According to r2SCAN, SrPO₃F (strontium monofluorophosphate) in P2₁/c has an RMS atomic displacement (O, a axis, 298 K) of 0.108 Å, an RMS atomic displacement (O, b axis, 298 K) of 0.106 Å, a square root of the c-axis mean-square displacement (MSD) of O at 298 K of 0.110 Å, an RMS atomic displacement (F, a axis, 298 K) of 0.122 Å, an RMS atomic displacement (F, b axis, 298 K) of 0.131 Å and a square root of the c-axis mean-square displacement (MSD) of F at 298 K of 0.122 Å.

At the r2SCAN level, CaO₁₁P₂Ta₂ in C2/c shows an RMS atomic displacement (Ca, a axis, 298 K) of 0.099 Å, an RMS atomic displacement (Ca, b axis, 298 K) of 0.079 Å, a square root of the c-axis mean-square displacement (MSD) of Ca at 298 K of 0.092 Å, an RMS atomic displacement (Ta, a axis, 298 K) of 0.060 Å, an RMS atomic displacement (Ta, b axis, 298 K) of 0.062 Å and a square root of the c-axis mean-square displacement (MSD) of Ta at 298 K of 0.063 Å.

At the r²SCAN+rVV10 level, BBa₃O₃Sb in P6₃/mmc shows a square root of the c-axis mean-square displacement (MSD) of Ba at 298 K of 0.104 Å, an rms thermal displacement of Ba atoms normal to the c axis at 298 K of 0.098 Å, a square root of the c-axis mean-square displacement (MSD) of Sb at 298 K of 0.097 Å, an rms thermal displacement of Sb atoms normal to the c axis at 298 K of 0.104 Å, a square root of the c-axis mean-square displacement (MSD) of B at 298 K of 0.103 Å and an rms thermal displacement of B atoms normal to the c axis at 298 K of 0.079 Å.

At the r2SCAN level, ScAsO₄ (scandium arsenate) in Cmcm shows an RMS atomic displacement (Sc, a axis, 298 K) of 0.084 Å, an RMS atomic displacement (Sc, b axis, 298 K) of 0.078 Å, a square root of the c-axis mean-square displacement (MSD) of Sc at 298 K of 0.070 Å, an RMS atomic displacement (As, a axis, 298 K) of 0.062 Å, an RMS atomic displacement (As, b axis, 298 K) of 0.068 Å and a square root of the c-axis mean-square displacement (MSD) of As at 298 K of 0.076 Å.

According to r2SCAN, Al₂CaZn₂ in I4/mmm has a square root of the c-axis mean-square displacement (MSD) of Ca at 298 K of 0.103 Å, an rms thermal displacement of Ca atoms normal to the c axis at 298 K of 0.093 Å, a square root of the c-axis mean-square displacement (MSD) of Zn at 298 K of 0.086 Å, an rms thermal displacement of Zn atoms normal to the c axis at 298 K of 0.096 Å, a square root of the c-axis mean-square displacement (MSD) of Al at 298 K of 0.094 Å and an rms thermal displacement of Al atoms normal to the c axis at 298 K of 0.090 Å.

According to r²SCAN+U, MgCoFe4O8 in R3m has a square root of the c-axis mean-square displacement (MSD) of Mg at 298 K of 0.063 Å, an rms thermal displacement of Mg atoms normal to the c axis at 298 K of 0.074 Å, a square root of the c-axis mean-square displacement (MSD) of Co at 298 K of 0.069 Å, an rms thermal displacement of Co atoms normal to the c axis at 298 K of 0.068 Å, a square root of the c-axis mean-square displacement (MSD) of Fe at 298 K of 0.069 Å and an rms thermal displacement of Fe atoms normal to the c axis at 298 K of 0.064 Å.

According to r2SCAN, C₂TiV₂ in Immm has an RMS atomic displacement (Ti, a axis, 298 K) of 0.051 Å, an RMS atomic displacement (Ti, b axis, 298 K) of 0.083 Å, a square root of the c-axis mean-square displacement (MSD) of Ti at 298 K of 0.050 Å, an RMS atomic displacement (V, a axis, 298 K) of 0.050 Å, an RMS atomic displacement (V, b axis, 298 K) of 0.048 Å and a square root of the c-axis mean-square displacement (MSD) of V at 298 K of 0.055 Å.

According to r2SCAN, CaCu5-type Pt₅Sr has a square root of the c-axis mean-square displacement (MSD) of Sr at 298 K of 0.123 Å, an rms thermal displacement of Sr atoms normal to the c axis at 298 K of 0.083 Å, a square root of the c-axis mean-square displacement (MSD) of Pt at 298 K of 0.062 Å and an rms thermal displacement of Pt atoms normal to the c axis at 298 K of 0.078 Å.

According to r2SCAN, YGaO3 in C2/c has an RMS atomic displacement (O, a axis, 298 K) of 0.088 Å, an RMS atomic displacement (O, b axis, 298 K) of 0.091 Å and a square root of the c-axis mean-square displacement (MSD) of O at 298 K of 0.083 Å.

At the r2SCAN level, GaCrSe3 in Pnma shows an RMS atomic displacement (Ga, a axis, 298 K) of 0.114 Å, an RMS atomic displacement (Ga, b axis, 298 K) of 0.096 Å, a square root of the c-axis mean-square displacement (MSD) of Ga at 298 K of 0.108 Å, an RMS atomic displacement (Cr, a axis, 298 K) of 0.097 Å, an RMS atomic displacement (Cr, b axis, 298 K) of 0.085 Å and a square root of the c-axis mean-square displacement (MSD) of Cr at 298 K of 0.092 Å.

According to r2SCAN, ordered Hf₀.₇₅Ti₀.₂₅O₂ in P1̄ has an RMS atomic displacement (O, a axis, 298 K) of 0.072 Å, an RMS atomic displacement (O, b axis, 298 K) of 0.074 Å and a square root of the c-axis mean-square displacement (MSD) of O at 298 K of 0.075 Å.

At the r2SCAN level, Li₂CuP₂O₇ (lithium copper pyrophosphate) in C2/c shows an RMS atomic displacement (Li, a axis, 298 K) of 0.096 Å, an RMS atomic displacement (Li, b axis, 298 K) of 0.118 Å, a square root of the c-axis mean-square displacement (MSD) of Li at 298 K of 0.125 Å, an RMS atomic displacement (Cu, a axis, 298 K) of 0.081 Å, an RMS atomic displacement (Cu, b axis, 298 K) of 0.111 Å and a square root of the c-axis mean-square displacement (MSD) of Cu at 298 K of 0.105 Å.

At the r2SCAN level, NdS₂ (neodymium disulfide) in P2₁/c shows an RMS atomic displacement (Nd, a axis, 298 K) of 0.085 Å, an RMS atomic displacement (Nd, b axis, 298 K) of 0.080 Å, a square root of the c-axis mean-square displacement (MSD) of Nd at 298 K of 0.080 Å, an RMS atomic displacement (S, a axis, 298 K) of 0.086 Å, an RMS atomic displacement (S, b axis, 298 K) of 0.092 Å and a square root of the c-axis mean-square displacement (MSD) of S at 298 K of 0.087 Å.

At the r²SCAN+rVV10 level, MgHgCd2S4 in I-42m shows a square root of the c-axis mean-square displacement (MSD) of S at 298 K of 0.119 Å and an rms thermal displacement of S atoms normal to the c axis at 298 K of 0.120 Å.

According to r2SCAN, BaCaGa₄O₈ in P3̄1m has a square root of the c-axis mean-square displacement (MSD) of Ba at 298 K of 0.083 Å, an rms thermal displacement of Ba atoms normal to the c axis at 298 K of 0.112 Å, a square root of the c-axis mean-square displacement (MSD) of Ca at 298 K of 0.070 Å, an rms thermal displacement of Ca atoms normal to the c axis at 298 K of 0.083 Å, a square root of the c-axis mean-square displacement (MSD) of Ga at 298 K of 0.079 Å and an rms thermal displacement of Ga atoms normal to the c axis at 298 K of 0.072 Å.

According to r²SCAN+rVV10, Ag₅Ba₂Se₆Y in C2/m has an RMS atomic displacement (Y, a axis, 298 K) of 0.099 Å, an RMS atomic displacement (Y, b axis, 298 K) of 0.095 Å, a square root of the c-axis mean-square displacement (MSD) of Y at 298 K of 0.103 Å, an RMS atomic displacement (Se, a axis, 298 K) of 0.108 Å, an RMS atomic displacement (Se, b axis, 298 K) of 0.109 Å and a square root of the c-axis mean-square displacement (MSD) of Se at 298 K of 0.109 Å.